| compound | case | theory | remark | result |
|---|---|---|---|---|
| ZrO2 in space group Pca2₁ (No. 29) | (111) film, 0% biaxial strain, homogeneous switching via Pbcm with O crossing the cation planes | DFT (r2SCAN) | not checked against measurements | switching barrier 145.4 meV per formula unit; spontaneous polarization (half the charge switched along c) 67.8 μC/cm² |
| Hf0.5Zr0.5O2 (polar orthorhombic Pca2₁) doped with Al on 6.25% of the cation sublattice and charge-balanced by vacancies on 1.56% of O sites | biaxially strained (0%) (001) film, single Hf15Zr15Al2O63 SQS, coherent polarization reversal, O-crossing path through Pbcm (cation planes traversed) | r2SCAN+rVV10 | not checked against measurements | switching barrier 146.1 meV per formula unit; energy of the reversed state relative to the start, with the dopants left in place 12.6 meV per formula unit; spontaneous polarization (half the charge switched along c) 72.6 μC/cm² |
| AlN (wurtzite), Ca content 4.17% and Ta content 2.08% of cation sites | zero pressure, single Al45Ca2TaN48 SQS realization, lowest switching path found with all atoms free to move independently, 48 f.u. | DFT (r2SCAN) | not checked against measurements | switching barrier 82.0 meV per formula unit |
| wurtzite-structure ZnO with 8.33% of its cation sites occupied by Be | stress-free, single Zn44Be4O48 special quasirandom structure, collective polarization reversal through the hexagonal-BN-like intermediate | DFT (r2SCAN) | not checked against measurements | switching barrier 146.5 meV per formula unit; energy of the reversed state relative to the start, with the dopants left in place 0.0 meV per formula unit; spontaneous polarization (half the charge switched along c) 87.4 μC/cm² |
| polar orthorhombic (Pca21) HfO2 with Zr on 25% of the cation sites | fully relaxed at zero stress, one Hf24Zr8O64 special quasirandom structure, uniform switching path that exchanges the polar and spacer layers | DFT (r2SCAN) | not checked against measurements; another path to the same state is lower | switching barrier 67.5 meV per formula unit |
| polar orthorhombic (Pca21) ZrO2 with Al on 3.12% of the cation sites and F on 1.56% of the anion sites | zero stress, one Zr31AlO63F SQS supercell, coherent switching, oxygen moving across the cation planes, Pbcm pathway | HSE06 on r2SCAN+rVV10 geometries | not checked against measurements | switching barrier 159.1 meV per formula unit |
| GaN (wurtzite), Ca content 12.5% and Ti content 12.5% of cation sites | stress-free, single Ga36Ca6Ti6N48 special quasirandom structure, collective polarization reversal through the hexagonal-BN-like intermediate | r2SCAN+rVV10 | not checked against measurements | switching barrier 299.9 meV per formula unit; energy of the reversed state relative to the start, with the dopants left in place -2.4 meV per formula unit; spontaneous polarization (half the charge switched along c) 124.2 μC/cm² |
| wurtzite-structure GaN with 4.17% of its cation sites occupied by Y | zero pressure, single Ga46Y2N48 SQS realization, lowest switching path found with all atoms free to move independently, 48 f.u. | DFT (PBEsol) | not checked against measurements | switching barrier 105.4 meV per formula unit |
| Pca2_1 HfO2:(La,Al) with 3.12% La and 3.12% Al on the cation sublattice and 1.56% charge-compensating V_O on the O sublattice | fully relaxed at zero stress, one Hf30LaAlO63 special quasirandom structure, uniform switching path that exchanges the polar and spacer layers | DFT (PBEsol) | not checked against measurements; another path to the same state is lower | switching barrier 79.4 meV per formula unit |
| Lu,Nb-codoped polar orthorhombic Hf0.5Zr0.5O2 (Pca2₁) with 12.5% Lu and 12.5% Nb on the cation sites | zero pressure, single Hf12Zr12Lu4Nb4O64 SQS realization, lowest switching path found with all atoms free to move independently, 32 f.u. | DFT (r2SCAN) | not checked against measurements | switching barrier 29.1 meV per formula unit |
| wurtzite polymorph of Ga0.75Sc0.25N with 2.08 vacancies per 100 cation sites charge-balanced by 2.08 vacancies per 100 N sites | stress-free, single Ga35Sc12N47 special quasirandom structure, collective polarization reversal through the hexagonal-BN-like intermediate | DFT-LDA | not checked against measurements | switching barrier 231.5 meV per formula unit; energy of the reversed state relative to the start, with the dopants left in place 6.6 meV per formula unit |
| wurtzite GaN with Zr on 12.5% of the cation sites and compensating vacancies on 4.17% of the cation sites | stress-free, one quasi-random Ga40Zr6N48 cell, lowest unconstrained path found for polarization reversal in 48 formula units | HSE06 on r2SCAN+rVV10 geometries | not checked against measurements | switching barrier 80.3 meV per formula unit |
| Ca,Mo-codoped polar orthorhombic ZrO2 (Pca2₁) with 3.12% Ca and 3.12% Mo on the cation sites | zero stress, single Zr30CaMoO64 SQS, homogeneous polarization switching via the tetragonal phase | DFT (r2SCAN) | not checked against measurements | switching barrier 25.3 meV per formula unit; energy of the reversed state relative to the start, with the dopants left in place -4.5 meV per formula unit; spontaneous polarization (half the charge switched along c) 49.5 μC/cm² |
| AlN (wurtzite), Mg content 25% and Si content 25% of cation sites | stress-free, single Al24Mg12Si12N48 special quasirandom structure, collective polarization reversal through the hexagonal-BN-like intermediate | DFT (r2SCAN) | not checked against measurements | switching barrier 278.8 meV per formula unit; energy of the reversed state relative to the start, with the dopants left in place 18.3 meV per formula unit; spontaneous polarization (half the charge switched along c) 133.1 μC/cm² |
| polar orthorhombic (Pca21) Hf0.5Zr0.5O2 with Ti on 6.25% of the cation sites | ε = -3% (biaxial), (111) film, Hf15Zr15Ti2O64 SQS supercell, uniform P reversal, spacer and polar layers trading places | DFT-LDA | not checked against measurements | switching barrier 32.9 meV per formula unit; energy of the reversed state relative to the start, with the dopants left in place -0.5 meV per formula unit; spontaneous polarization (half the charge switched along c) 63.7 μC/cm² |
| Y,Nb-codoped polar orthorhombic ZrO2 (Pca2₁) with 6.25% Y and 6.25% Nb on the cation sites | (001) film, equibiaxial strain 0%, one SQS realization (Zr28Y2Nb2O64), lowest unconstrained path found for polarization switching in 32 f.u. | r2SCAN+rVV10 | not checked against measurements | switching barrier 28.4 meV per formula unit |
| wurtzite-structure AlN with 8.33% of its cation sites occupied by La | (0001) film, equibiaxial strain -2%, one SQS realization (Al44La4N48), lowest unconstrained path found for polarization switching in 48 f.u. | DFT-LDA | not checked against measurements | switching barrier 55.7 meV per formula unit |
| polar orthorhombic (Pca21) HfO2 with B on 6.25% of the cation sites and compensating vacancies on 1.56% of the O sites | stress-free, one quasi-random Hf30B2O63 cell, uniform polarization reversal through the tetragonal structure | r2SCAN+rVV10 | not checked against measurements; the tetragonal structure is distorted | switching barrier 82.4 meV per formula unit; energy of the reversed state relative to the start, with the dopants left in place 16.7 meV per formula unit; spontaneous polarization (half the charge switched along c) 48.3 μC/cm² |
| GaN (wurtzite), Zn content 4.17% and Zr content 4.17% of cation sites | zero pressure, single Ga44Zn2Zr2N48 SQS realization, lowest switching path found with all atoms free to move independently, 48 f.u. | r2SCAN+rVV10 | not checked against measurements | switching barrier 116.3 meV per formula unit |
| polar orthorhombic (Pca21) ZrO2 with In on 6.25% of the cation sites and Nb on 6.25% of the cation sites | stress-free, one quasi-random Zr28In2Nb2O64 cell, uniform polarization reversal with the polar and spacer layers swapping roles | r2SCAN+rVV10 | not checked against measurements; another path to the same state is lower | switching barrier 87.8 meV per formula unit |
| wurtzite-structure GaN with 16.7% of its cation sites occupied by Sc | +2% biaxially strained (0001) film, disorder represented by a single Ga40Sc8N48 SQS, concerted polarization flip through the flat-layered hexagonal structure | DFT (PBEsol) | not checked against measurements | switching barrier 325.6 meV per formula unit; energy of the reversed state relative to the start, with the dopants left in place 0.1 meV per formula unit |
| ZrO2 (polar orthorhombic Pca2₁) doped with Yb on 6.25% of the cation sublattice and charge-balanced by vacancies on 1.56% of O sites | zero stress, single Zr30Yb2O63 SQS, homogeneous polarization switching via the tetragonal phase | DFT-LDA | not checked against measurements | switching barrier 25.5 meV per formula unit; energy of the reversed state relative to the start, with the dopants left in place 9.0 meV per formula unit; spontaneous polarization (half the charge switched along c) 50.9 μC/cm² |
| Ga,Ta-codoped polar orthorhombic Hf0.5Zr0.5O2 (Pca2₁) with 3.12% Ga and 3.12% Ta on the cation sites | zero stress, one Hf15Zr15GaTaO64 SQS supercell, coherent switching, oxygen moving across the cation planes, Pbcm pathway | r2SCAN+rVV10 | not checked against measurements | switching barrier 144.5 meV per formula unit; energy of the reversed state relative to the start, with the dopants left in place -0.4 meV per formula unit; spontaneous polarization (half the charge switched along c) 69.9 μC/cm² |
| AlN (wurtzite), Ca content 8.33% and Si content 8.33% of cation sites | (0001) film, equibiaxial strain 0%, one SQS realization (Al40Ca4Si4N48), lowest unconstrained path found for polarization switching in 48 f.u. | DFT (r2SCAN) | not checked against measurements | switching barrier 77.3 meV per formula unit |